First-principles data

We ran r2SCAN+U and HSE06 on Ba$_2$Nd$_2$Fe$_4$O$_{11}$ (#65) and found that its low-frequency dielectric constant is 29.
When Pt2SeS (P-4m2) is calculated with r²SCAN, the low-frequency dielectric constant is 15.
When BaGa$_2$B$_2$O$_7$ (#63) is calculated with r²SCAN, the low-frequency dielectric constant is 8.
We ran r2SCAN+U and HSE06 on CoFeO(BO$_3$) warwickite (#62) and found that its low-frequency dielectric constant is 12.